DFT results

| Compound | Symmetry | Functional | Elastic constant C13 [GPa] | Elastic constant C33 [GPa] | Elastic constant C44 [GPa] | Poisson's ratio (Hill average) | Longitudinal speed of sound in a polycrystal [km/s] | Transverse speed of sound in a polycrystal [km/s] |
|---|---|---|---|---|---|---|---|---|
| MgHf2C | R-3m, rhombohedral | PBEsol | 34.89 | 171.5 | 23.18 | 0.318 | 4.113 | 2.125 |